crystal & system & method & remark & result \\
\hline
methyl-terminated amorphous SiO2 with residual OH (2.8 Si-CH3 and 1.4 OH per nm²), a model of SiOCH & reaction Mo(PhEt)2 → Mo(PhEt)* + PhEt (Mo(PhEt)2 = bis(ethylbenzene)molybdenum), surface cell area 1.45 nm², p = 10 Pa & transition-state theory on rev-vdW-DF2//r2SCAN+rVV10 & this method missed its lab check on sticking probabilities; a higher saddle may lie on the way; a lower path may exist; an approximate top, which may be no true saddle; one patch of a glass that a learned potential made; the saddle covers only part of the step; the saddle may be that of another motion; the slab may have a lower form & log10 of the net rate per site in s⁻¹ at 150 °C, ignoring competing reactions -22.1; log10 of the net rate per site in s⁻¹ at 250 °C, ignoring competing reactions -17.8; log10 of the net rate per site in s⁻¹ at 350 °C, ignoring competing reactions -15.0; log10 of the net rate per site in s⁻¹ at 450 °C, ignoring competing reactions -13.1 \\
bare TaN(100), cubic phase, distorted & reaction Ru(chd)(CO)3 → C9H7O3Ru* + H* (by C-H scission, on the surface's metal atoms; Ru(chd)(CO)3 = tricarbonyl(1,3-cyclohexadiene)ruthenium), surface cell area 1.54 nm², p = 10 Pa & transition-state theory on r2SCAN+rVV10 & this method missed its lab check on sticking probabilities; a structure isn't fully relaxed; its electronic state is in doubt; other bonds change too; the ideal slab's distortion is peculiar to this cell & log10 of the rate constant of the reverse reaction in s⁻¹ at 250 °C 2.4 \\
bare Ru(10-10) & reaction RuO4 → RuO3* + O*, 0.92 nm² cell & optB88-vdW//r2SCAN+rVV10 & not checked against measurements; its electronic state is in doubt; other bonds change too; r2SCAN+rVV10's magnetism here may be an artefact & E(adsorbed products) − E(separated reactants) -6.85 eV \\
bare Cu(100) surface & HfCl4 adsorbed on a full inhibitor layer of (dimethylamino)trimethylsilane (bound by SiMe3(NMe2) → SiC5H14N* + ½ H2; 2.0 per nm²), surface cell area 1.01 nm², p = 10 Pa & transition-state theory on rev-vdW-DF2//r2SCAN+rVV10 & not checked against measurements; it binds more strongly between the inhibitors; rates may be too high at low temperature; with estimated vibrations & log10 of the equilibrium site occupancy (fraction of sites) by the intact molecule at 250 °C, neglecting reactions -6.0 \\
amorphous HfO2 with 6.7 OH per nm² & reaction O-H* + GaCl3 → O-GaCl2* + HCl, 1.19 nm² cell & rev-vdW-DF2//r2SCAN+rVV10 & not checked against measurements; one patch of a glass that a learned potential made & E(separated products) − E(separated reactants) -0.62 eV \\
pristine TiN(100) & reaction Ru(acac)2(CO)2 → C12H13O6Ru* + H* (by C-H scission, with the H going to the surface's N; Ru(acac)2(CO)2 = bis(acetylacetonato)dicarbonylruthenium) at a full inhibitor layer of aniline (bound by aniline → C6H6N* + ½ H2; 4.5 per nm²), less one molecule per cell,, slab cell with a surface area of 1.78 nm² & rev-vdW-DF2//r2SCAN+rVV10 & not checked against measurements & E(adsorbed products) − E(separated reactants) 1.30 eV \\
bare W(110) & reaction Mo(cht)(CO)3 → Mo(cht)(CO)2* + CO* (Mo(cht)(CO)3 = tricarbonyl(cycloheptatriene)molybdenum) at a full inhibitor layer of 3-hexyne (bound by hexyne → C6H9* + ½ H2; 3.4 per nm²), less one molecule per cell,, 1.48 nm² cell, gas at 10 Pa & transition-state theory on optB88-vdW//r2SCAN+rVV10 & not checked against measurements; a spectator ligand has slipped on or left its metal; from a constrained structure, not a true saddle; the rate leaves out the wait in a deeper state, so may be far too fast; the top may be a constrained point on the way into the layer; with estimated vibrations & log10 of the rate constant of the reverse reaction in s⁻¹ at 250 °C -5.8 \\
a-Al2O3 (F coverage: 7.2 nm⁻²) & reaction F* + Hf(MeCp)2Me(OMe) → Me* + Hf(MeCp)2F(OMe) (Hf(MeCp)2Me(OMe) = methoxo(methyl)bis(methylcyclopentadienyl)hafnium), slab cell with a surface area of 2.22 nm² & optB88-vdW//r2SCAN+rVV10 & not checked against measurements; one patch of a glass that a learned potential made; the slab has a lower form & E(adsorbed products) − E(separated reactants) -1.44 eV \\
amorphous WO3 with 4.1 OH/nm² (model of the native oxide on W) & H2O adsorbed on a full inhibitor layer of 3-hexyne (bound by hexyne + H* → C6H11*; 2.7 per nm²), slab cell with a surface area of 1.46 nm² & transition-state theory on rev-vdW-DF2//r2SCAN+rVV10 & r2SCAN+rVV10 missed its lab check on layers' densities and losses; one patch of a glass that a learned potential made & activation energy of non-dissociative desorption at 250 °C (Arrhenius) 0.29 eV; base-10 logarithm of the rate constant for desorption of the intact molecule in s⁻¹ at 150 °C 12.0; base-10 logarithm of the rate constant for desorption of the intact molecule in s⁻¹ at 250 °C 12.7 \\
bare Co(0001) surface & reaction Hf(NMe2)4 → C8H23HfN4* + H* (by C-H scission; Hf(NMe2)4 = tetrakis(dimethylamido)hafnium) at a full inhibitor layer of butanal (bound by butanal → C4H7O* + ½ H2; 6.1 per nm²), less one molecule per cell,, surface cell area 1.47 nm², p = 10 Pa & transition-state theory on optB88-vdW//r2SCAN+rVV10 & not checked against measurements; a product has no bond to the surface, and might desorb; an unconfirmed saddle; the inhibitors move aside, over an unknown barrier; the reference layer relaxed to a lower form; with estimated vibrations & log10 of the rate constant of the reverse reaction in s⁻¹ at 250 °C 4.8 \\